rhombohedral Cu9S5, r2SCAN-optimized geometry; GGA-PBEsol; ballistic-limit conductance per cross-sectional area, current crossing the (0001) plane: 0.161 ×10¹⁵ S/m²; ballistic-limit conductance per cross-sectional area, current crossing the (10-10) plane: 0.288 ×10¹⁵ S/m²; ballistic-limit conductance per cross-sectional area, current crossing the (11-20) plane: 0.283 ×10¹⁵ S/m²; ballistic-limit conductance per cross-sectional area, current crossing the (10-11) plane: 0.286 ×10¹⁵ S/m²
Nb3Al2C (P4132), r2SCAN structure; HSE; ballistic-limit conductance per cross-sectional area, current crossing the (001) plane: 0.217 ×10¹⁵ S/m²; ballistic-limit conductance per cross-sectional area, current crossing the (110) plane: 0.206 ×10¹⁵ S/m²; ballistic-limit conductance per cross-sectional area, current crossing the (111) plane: 0.206 ×10¹⁵ S/m²
hexagonal SnCaLi (No. 187), r2SCAN-optimized geometry; GGA-PBEsol; ballistic-limit conductance per cross-sectional area, current crossing the (0001) plane: 0.177 ×10¹⁵ S/m²; ballistic-limit conductance per cross-sectional area, current crossing the (10-10) plane: 0.220 ×10¹⁵ S/m²; ballistic-limit conductance per cross-sectional area, current crossing the (11-20) plane: 0.225 ×10¹⁵ S/m²; ballistic-limit conductance per cross-sectional area, current crossing the (10-11) plane: 0.222 ×10¹⁵ S/m²
orthorhombic Sn5La2 (No. 65), after r2SCAN structural relaxation, unit cell with a < c < b; r²SCAN+SOC; ballistic-limit conductance per cross-sectional area, current crossing the (111) plane: 0.265 ×10¹⁵ S/m²
orthorhombic NiScP (No. 62), DFT-r2SCAN optimised structure, b0 < a0 < c0; r²SCAN (remark: its Fermi surface is small, so slight doping could change this greatly); ballistic-limit conductance per cross-sectional area, current crossing the (111) plane: 0.0321 ×10¹⁵ S/m²
hexagonal V3Ta2Si (No. 194), r2SCAN-optimized geometry; HSE; ballistic-limit conductance per cross-sectional area, current crossing the (0001) plane: 0.647 ×10¹⁵ S/m²; ballistic-limit conductance per cross-sectional area, current crossing the (10-10) plane: 0.448 ×10¹⁵ S/m²; ballistic-limit conductance per cross-sectional area, current crossing the (11-20) plane: 0.453 ×10¹⁵ S/m²; ballistic-limit conductance per cross-sectional area, current crossing the (10-11) plane: 0.518 ×10¹⁵ S/m²
orthorhombic Al2BaSi2 (No. 63), after r2SCAN structural relaxation, unit cell with a < c < b; GGA-PBEsol; ballistic-limit conductance per cross-sectional area, current crossing the (111) plane: 0.176 ×10¹⁵ S/m²
Lu2Pd2In (P4/mbm), r2SCAN structure; LAK; ballistic-limit conductance per cross-sectional area, current crossing the (001) plane: 0.384 ×10¹⁵ S/m²; ballistic-limit conductance per cross-sectional area, current crossing the (100) plane: 0.297 ×10¹⁵ S/m²; ballistic-limit conductance per cross-sectional area, current crossing the (110) plane: 0.278 ×10¹⁵ S/m²; ballistic-limit conductance per cross-sectional area, current crossing the (101) plane: 0.400 ×10¹⁵ S/m²; ballistic-limit conductance per cross-sectional area, current crossing the (111) plane: 0.391 ×10¹⁵ S/m²
tetragonal PdSe (No. 84), r2SCAN-optimized geometry; GGA-PBEsol (remark: its Fermi surface is small, so slight doping could change this greatly; it has a gap, or nearly one, in some functional, so may be no metal); ballistic-limit conductance per cross-sectional area, current crossing the (001) plane: 0.0308 ×10¹⁵ S/m²; ballistic-limit conductance per cross-sectional area, current crossing the (100) plane: 0.0284 ×10¹⁵ S/m²; ballistic-limit conductance per cross-sectional area, current crossing the (110) plane: 0.0287 ×10¹⁵ S/m²; ballistic-limit conductance per cross-sectional area, current crossing the (101) plane: 0.0287 ×10¹⁵ S/m²; ballistic-limit conductance per cross-sectional area, current crossing the (111) plane: 0.0285 ×10¹⁵ S/m²
ZrNiAl (P-62m), r2SCAN structure; HSE; ballistic-limit conductance per cross-sectional area, current crossing the (0001) plane: 0.564 ×10¹⁵ S/m²; ballistic-limit conductance per cross-sectional area, current crossing the (10-10) plane: 0.0995 ×10¹⁵ S/m²; ballistic-limit conductance per cross-sectional area, current crossing the (11-20) plane: 0.0994 ×10¹⁵ S/m²; ballistic-limit conductance per cross-sectional area, current crossing the (10-11) plane: 0.488 ×10¹⁵ S/m²
cubic Ir7Sc4Ge6 (No. 229), r2SCAN-optimized geometry; r²SCAN; ballistic-limit conductance per cross-sectional area, current crossing the (001) plane: 0.279 ×10¹⁵ S/m²; ballistic-limit conductance per cross-sectional area, current crossing the (110) plane: 0.299 ×10¹⁵ S/m²; ballistic-limit conductance per cross-sectional area, current crossing the (111) plane: 0.305 ×10¹⁵ S/m²
B11 CuTi, r2SCAN-optimized geometry; r²SCAN; ballistic-limit conductance per cross-sectional area, current crossing the (001) plane: 0.507 ×10¹⁵ S/m²; ballistic-limit conductance per cross-sectional area, current crossing the (100) plane: 0.730 ×10¹⁵ S/m²; ballistic-limit conductance per cross-sectional area, current crossing the (110) plane: 0.700 ×10¹⁵ S/m²; ballistic-limit conductance per cross-sectional area, current crossing the (101) plane: 0.704 ×10¹⁵ S/m²; ballistic-limit conductance per cross-sectional area, current crossing the (111) plane: 0.688 ×10¹⁵ S/m²
ThCr2Si2-type Rh2BaAs2, r2SCAN-optimized geometry; r²SCAN; ballistic-limit conductance per cross-sectional area, current crossing the (001) plane: 0.432 ×10¹⁵ S/m²; ballistic-limit conductance per cross-sectional area, current crossing the (100) plane: 0.511 ×10¹⁵ S/m²; ballistic-limit conductance per cross-sectional area, current crossing the (110) plane: 0.539 ×10¹⁵ S/m²; ballistic-limit conductance per cross-sectional area, current crossing the (101) plane: 0.516 ×10¹⁵ S/m²; ballistic-limit conductance per cross-sectional area, current crossing the (111) plane: 0.540 ×10¹⁵ S/m²
tetragonal Co2LaB2 (No. 139), r2SCAN-optimized geometry; GGA-PBEsol; ballistic-limit conductance per cross-sectional area, current crossing the (001) plane: 0.602 ×10¹⁵ S/m²; ballistic-limit conductance per cross-sectional area, current crossing the (100) plane: 0.486 ×10¹⁵ S/m²; ballistic-limit conductance per cross-sectional area, current crossing the (110) plane: 0.502 ×10¹⁵ S/m²; ballistic-limit conductance per cross-sectional area, current crossing the (101) plane: 0.502 ×10¹⁵ S/m²; ballistic-limit conductance per cross-sectional area, current crossing the (111) plane: 0.512 ×10¹⁵ S/m²
Ni2Ta9S6 (P-62m), r2SCAN structure; GGA-PBEsol; ballistic-limit conductance per cross-sectional area, current crossing the (0001) plane: 0.246 ×10¹⁵ S/m²; ballistic-limit conductance per cross-sectional area, current crossing the (10-10) plane: 0.0683 ×10¹⁵ S/m²; ballistic-limit conductance per cross-sectional area, current crossing the (11-20) plane: 0.0687 ×10¹⁵ S/m²; ballistic-limit conductance per cross-sectional area, current crossing the (10-11) plane: 0.233 ×10¹⁵ S/m²
tetragonal ZnZr2 (No. 139), r2SCAN-optimized geometry; r²SCAN+SOC (remark: the lattice has imaginary phonons at 295 K in one or more functionals); ballistic-limit conductance per cross-sectional area, current crossing the (001) plane: 0.486 ×10¹⁵ S/m²; ballistic-limit conductance per cross-sectional area, current crossing the (100) plane: 0.695 ×10¹⁵ S/m²; ballistic-limit conductance per cross-sectional area, current crossing the (110) plane: 0.663 ×10¹⁵ S/m²; ballistic-limit conductance per cross-sectional area, current crossing the (101) plane: 0.684 ×10¹⁵ S/m²; ballistic-limit conductance per cross-sectional area, current crossing the (111) plane: 0.658 ×10¹⁵ S/m²
ScRuSi (Pnma); RPBE (remark: not checked against measurements); ballistic-limit conductance per cross-sectional area, current crossing the (111) plane: 0.602 ×10¹⁵ S/m²; orientation-averaged ballistic conductance per unit area: 0.545 ×10¹⁵ S/m²
cubic MgSr (No. 221), r2SCAN-optimized geometry; GGA-PBEsol; ballistic-limit conductance per cross-sectional area, current crossing the (001) plane: 0.437 ×10¹⁵ S/m²; ballistic-limit conductance per cross-sectional area, current crossing the (110) plane: 0.484 ×10¹⁵ S/m²; ballistic-limit conductance per cross-sectional area, current crossing the (111) plane: 0.510 ×10¹⁵ S/m²
orthorhombic VHfP (No. 62), DFT-r2SCAN optimised structure, b0 < a0 < c0; r²SCAN; ballistic-limit conductance per cross-sectional area, current crossing the (111) plane: 0.322 ×10¹⁵ S/m²
HfNi4P2 (P42/mnm), r2SCAN structure; r²SCAN; ballistic-limit conductance per cross-sectional area, current crossing the (001) plane: 0.667 ×10¹⁵ S/m²; ballistic-limit conductance per cross-sectional area, current crossing the (100) plane: 0.600 ×10¹⁵ S/m²; ballistic-limit conductance per cross-sectional area, current crossing the (110) plane: 0.620 ×10¹⁵ S/m²; ballistic-limit conductance per cross-sectional area, current crossing the (101) plane: 0.652 ×10¹⁵ S/m²; ballistic-limit conductance per cross-sectional area, current crossing the (111) plane: 0.640 ×10¹⁵ S/m²
cubic InPtLi2 (No. 216), r2SCAN-optimized geometry; r²SCAN+SOC; ballistic-limit conductance per cross-sectional area, current crossing the (001) plane: 0.792 ×10¹⁵ S/m²; ballistic-limit conductance per cross-sectional area, current crossing the (110) plane: 0.759 ×10¹⁵ S/m²; ballistic-limit conductance per cross-sectional area, current crossing the (111) plane: 0.769 ×10¹⁵ S/m²
LuRu2Si2 (I4/mmm), r2SCAN structure; HSE; ballistic-limit conductance per cross-sectional area, current crossing the (001) plane: 0.652 ×10¹⁵ S/m²; ballistic-limit conductance per cross-sectional area, current crossing the (100) plane: 0.504 ×10¹⁵ S/m²; ballistic-limit conductance per cross-sectional area, current crossing the (110) plane: 0.472 ×10¹⁵ S/m²; ballistic-limit conductance per cross-sectional area, current crossing the (101) plane: 0.535 ×10¹⁵ S/m²; ballistic-limit conductance per cross-sectional area, current crossing the (111) plane: 0.481 ×10¹⁵ S/m²
rhombohedral AgLi2Ge (No. 166), r2SCAN-optimized geometry; r²SCAN+SOC; ballistic-limit conductance per cross-sectional area, current crossing the (0001) plane: 0.174 ×10¹⁵ S/m²; ballistic-limit conductance per cross-sectional area, current crossing the (10-10) plane: 0.396 ×10¹⁵ S/m²; ballistic-limit conductance per cross-sectional area, current crossing the (11-20) plane: 0.387 ×10¹⁵ S/m²; ballistic-limit conductance per cross-sectional area, current crossing the (10-11) plane: 0.395 ×10¹⁵ S/m²
orthorhombic PdLa (No. 63); TASK (remark: not checked against measurements); ballistic-limit conductance per cross-sectional area, current crossing the (001) plane: 0.739 ×10¹⁵ S/m²; ballistic-limit conductance per cross-sectional area, current crossing the (100) plane: 0.560 ×10¹⁵ S/m²; ballistic-limit conductance per cross-sectional area, current crossing the (010) plane: 0.509 ×10¹⁵ S/m²; ballistic-limit conductance per cross-sectional area, current crossing the (110) plane: 0.575 ×10¹⁵ S/m²; ballistic-limit conductance per cross-sectional area, current crossing the (101) plane: 0.688 ×10¹⁵ S/m²; ballistic-limit conductance per cross-sectional area, current crossing the (011) plane: 0.703 ×10¹⁵ S/m²